{"formula": "ZrHfO4", "sg": "I-4m2", "xc": "GW (G0W0@PBE)", "calculated band gap [eV]": 5.82}